Simulation summary

crystal	symmetry	system	theory	remark	result
monoclinic HfO2	No. 14	substitutional bromine impurity at the oxygen site, on the O site with 3 Hf neighbours at a mean 2.08 Å, net spin 0 μB at charge +1 and 1 μB at charge 0	DD-r2SCAN	-	trap level Et − Ev (+/0) 5.74 eV; trap depth Ec − Et (+/0) 0.84 eV
α-cristobalite SiO2(101) with 4.9 single silanols per nm²	-	Cl atom (in Cl2H2NSi; bonded to Si; one of 2 alike) of the adsorbed product of the step O-SiCl3* + NH3 → O-SiCl2(NH2)* + HCl (earlier: SiCl4 binds at O-H and loses Cl as HCl), coverage 0.61 per nm²	HSE06 ΔSCF on r2SCAN+rVV10 geometries	not checked against measurements; the product may have lower forms	Cl 2p3/2 CLS vs. Si-bonded Cl in gas-phase SiCl4 -0.86 eV
gaseous GaH2(thf)	-	name: dihydrido(tetrahydrofuran)gallium	ωB97M-V//ωB97X-D3(BJ)	not checked against measurements	adiabatic EA with the anion optimized to a complex of weakly interacting fragments 0.92 eV
amorphous indium gallium oxide with an atomic In:Ga ratio of 1:5	-	Ga atom (bonded to 4 O; 3.18 Å from the defect) at an O vacancy (charge 0; the missing O was bonded to 3 Ga; nearest metals Ga at 1.5 Å, Ga at 1.8 Å, Ga at 2.1 Å, Ga at 3.2 Å and Ga at 3.5 Å)	r2SCAN	such values missed their lab check; a learned potential made the glass	gallium-71 quadrupolar coupling C_Q -20.2 MHz; quadrupolar asymmetry 0.18
InGaZnO4	P2/m	vacancy of Zn, with its cations ordered, net spin 1 μB at charge -1 and 0 μB at charge -2	DD-r2SCAN	one charge is never the lowest (negative U); such values missed their lab check	spectral width of the emission at T = 0 K (e⁻ capture, initial q = -1) 0.53 eV
TMGa adsorbed on the clean Ta(110) surface	-	coverage 0.81 per nm², reacted: split into GaCH3 (on Ta) and 2 × CH3 (on Ta), 2 Ga-C bonds opened	vdW-DF2	the same calculation in r2SCAN+rVV10 missed its lab check; other products may be lower	energy of reactive adsorption from the gas phase, negative for exothermic adsorption -2.17 eV
Σ13 (111) twist grain boundary in fcc Rh	-	-	RPBE	not checked against measurements; the work of separation may be too high	W_sep 3.06 J m⁻²
In-Ga-Zn oxide (amorphous, 2:3:1 metal atomic ratio)	-	O atom (bonded to 1 In and 2 Ga; 2.98 Å from the defect) at an O vacancy holding one H (charge -1; as H on metal; the missing O was bonded to 1 In and 2 Ga; nearest metals Ga at 1.6 Å, Ga at 2.2 Å, In at 2.5 Å, Ga at 2.7 Å and Ga at 3.5 Å)	r2SCAN	not checked against measurements; a learned potential made the glass; it may ionize in a larger cell; metals trap two of the electrons, and in HSE06 such forms are almost never as stable as charge +1; without the cell's charged background, about 0.2 eV higher per unit of positive charge; with the core hole its sign may differ	initial-state O 1s core-level shift (CLS) from the mean O binding energy in the defect-free film -0.63 eV; initial-state contribution to the O 1s binding energy shift, referenced to the same atom with no defect present -0.42 eV
heavily doped InP (F-43m) with 3.7% substitution of P by S ([S] = 7.3×10²⁰ cm⁻³)	-	periodic array of neutral dopants, at the undoped r2SCAN+rVV10 lattice, no spin-orbit coupling	r2SCAN	not checked against measurements; the Fermi level is uncertain; the sampled k-points may miss some valleys	εF − εc 1.019 eV
thermal ALD of WSi2 on Si-terminated tetragonal WSi2(112) using WBr5 and then SiH2I2	-	doses: 10 Pa for 2 s then 100 Pa for 10 s, with 5 s purges	a mean-field microkinetic model on rev-vdW-DF2 (worse than guessing on published processes)	this model missed its lab check; growth from the precursor alone may be false; some by-products' volatility is assumed; saturation is unsure, as dense layers rebuild the surface; no growth of WSi2; that may be false, as this functional puts deposition too far uphill; not yet steady	net Si gain per ALD cycle at a substrate temperature of 200 °C -0.11 atoms/nm²; net W gain per ALD cycle at a substrate temperature of 200 °C 0.00 atoms/nm²
Si(100)-(2×1), with one OH and one H on each dimer, and every OH on the same side of the row	-	C atom (in C5H2F6O2; bonded to O and 2 C, and to Si of the surface) of reacted hexafluoroacetylacetone (enol) (inserted into a surface Si-Si bond), coverage 0.85 per nm²	r2SCAN ΔSCF on r2SCAN+rVV10 geometries	its lab check passed, but had no case like this; other products may be lower	C 1s core-level binding energy (CLBE, from the surface's pre-adsorption vacuum level, aligned to one measured peak) 291.28 eV
gaseous WF2(NH2)⁻	-	triplet, anion of: amidodifluorotungsten	ωB97X-D3(BJ)	-	central atom–ligand distance d(W–F) 1.924 Å; d(W–N) 1.952 Å; F-W-F bond angle 118 degrees; F–W–N interatomic angle 121 degrees
initially bare InP(110), after adsorbing 20.4 F per nm²	-	1.47 nm² cell	r2SCAN+rVV10	a rebuilt layer, which a real surface needn't reach	average Bader charge, before surface modification, on surface In atoms that receive 2 added F 0.90 e; post-modification mean Bader charge of surface In bound to 2 added F 1.32 e; dbb(In–P), mean over intact back bonds, before modification, surface In bonded to 2 added F 2.540 Å; average length of the unbroken In–P back bonds after surface modification, for surface In atoms with 2 added F attached 2.554 Å
HF* + * → F* + H* on Al/Ir-terminated IrAl(110), with * a surface site	-	-	rev-vdW-DF2	this method missed its lab check	ETS − EIS, with the adsorbed reactant as initial state 0.03 eV; saddle-point energy with respect to the gaseous reactant -0.25 eV
molybdenum carbide (MoC)	No. 187	substitutional ruthenium impurity at the molybdenum site, rich limits set by the pure elements or spontaneous vacancies, ignoring other compounds	RPBE on r2SCAN geometries	not checked against measurements	dissolution energy of Ru from bulk Ru (Mo-rich) 0.94 eV; dissolution energy of Ru from bulk Ru (C-rich) 0.57 eV
near-interface Si dangling bond with two O and one Si back-bonds at SiO2 on Si(001) (model 2)	-	0.9 Å into the amorphous SiO2 from interface 1, total charge 0, reaction: Si-H + H2O → Si-OH + H2	HISS + transition-state theory with a kT/h prefactor	one path at one site in one model; not checked against measurements	log₁₀ of the forward reaction rate (s⁻¹) including zero-point energy at 125 °C -6.5; log₁₀ of the forward reaction rate (s⁻¹) including zero-point energy at 400 °C 1.6